Computed values

According to TASK on r²SCAN geometries, InGaZnO4 (R3m) with Se on 11.1% of the Ga sites (1.4×10²¹ cm⁻³) (crystal with Ga and Zn in separate layers, periodic array of neutral dopants, at the undoped r2SCAN lattice, site symmetry m, no spin-orbit coupling) (remark: not checked against measurements; another form is close in energy, and other methods may prefer it) has a calculated mean energy of the majority-spin Se p level in the gap above the valence band edge of 0.91 eV, a calculated majority-spin Se p in-gap band minimum relative to the VBM of 0.86 eV, a calculated top of the majority-spin Se p impurity band in the band gap, measured from the valence band maximum of 0.93 eV, a fractional occupation of the in-gap Se p level in the majority spin channel of 100 % and a fraction on the selenium atom of the majority-spin Se p level in the gap of 44 %.